DFT results

According to DFT-r2SCAN, a random solid solution of Ca₀.₂₅Sr₀.₇₅WO₄ (I4₁/a) has a ⟨d_NN(Sr–O)⟩ of 2.58 Å and a ⟨d_NN(Ca–O)⟩ of 2.50 Å. According to DFT-r2SCAN, a random alloy of Ru0.5Ag0.5 (P63/mmc) has a mean nearest-neighbour Ru–Ru distance of 2.69 Å, a ⟨d_NN(Ru–Ag)⟩ of 2.85 Å and a mean nearest-neighbour Ag–Ag distance of 2.79 Å. According to r²SCAN+rVV10, a random solid solution of In₂Se₂.₇₇₈O₀.₂₂₂ (P6₁) has a ⟨d_NN(In–Se)⟩ of 2.67 Å and a ⟨d_NN(In–O)⟩ of 2.14 Å. At the r²SCAN+rVV10 level, a random alloy of In0.244Al0.756As (F-43m) shows a ⟨d_NN(In–As)⟩ of 2.61 Å and a ⟨d_NN(Al–As)⟩ of 2.46 Å.